Computed values

Ru-Rh-Al compound Ru2RhAl3 (P-3m1) by DFT (r2SCAN) -> a 4.213 Å, unit cell dimension c 5.156 Å, ρ_calc 8.085 g/cm3, average nearest-neighbour interatomic distance 2.574 Å, closest atom–atom distance 2.572 Å
mitrofanovite Pt3Te4, Y substituting for Pt (YPt) (next to 6 Te), 1 in 21 by DFT (r2SCAN) -> a 4.009 Å, unit cell dimension c 38.30 Å, doped-site bond distance d_avg, averaged over the 6 nearest neighbours 3.002 Å, atomic volume change ΔΩ/Ω_0 3.857 %